amorphous InGaZnO4 of low density (5.53 g/cm³), O atom (bonded to 2 In and 1 Zn; 2.43 Å from the defect) at interstitial H (charge -1; as a hydroxyl; nearest metals Zn at 2.3 Å, In at 2.5 Å, In at 2.6 Å, In at 3.0 Å and Ga at 3.5 Å) by r²SCAN (remark: such values missed their lab check; a learned potential made the glass; metals trap two of the electrons, and in HSE06 such forms are almost never as stable as charge +1; includes a lasting rearrangement of the glass; the sign means little, as η is near 1) → quadrupole coupling C_Q of ¹⁷O -4.70 MHz, field-gradient asymmetry η 0.90